Computed values

When the band of the Si-H stretch of SiH bonded to three Si (2 modes per cell) at the reacting site after the step Si-H* + Hf(NEtMe)4 → Si-Hf(NEtMe)3* + HNEtMe on H–Si(100)(2×1) with one Si–H bond per dimer atom (lateral cell size 1.2 nm²) is calculated with r2SCAN+rVV10 (remark: not checked against measurements; this method's intensities are noisy on Si and Ge, and weak ones by twofold or more; the product may have lower forms), the integrated IR absorption intensity per cell, polarised along the surface normal is 29 km/mol.
We ran r2SCAN+rVV10 on the band of the umbrella of CH3 bonded to N (mixed with the antisymmetric deformation of CH3 bonded to N; 4 modes per cell) at the reacting site before the step O-H* + O-Hf(NEtMe)3* → (O)2Hf(NEtMe)2* + HNEtMe (earlier: Hf(NEtMe)4 binds at O-H and loses NEtMe as HNEtMe) on amorphous SiO$_{2}$ slab bearing 4.1 OH per square nanometer of surface (lateral cell size 1.5 nm²) (remark: not checked against measurements; one small patch, and a learned potential made the glass) and found that its integrated IR absorption intensity per cell, polarised along the surface normal is 9.3 km/mol.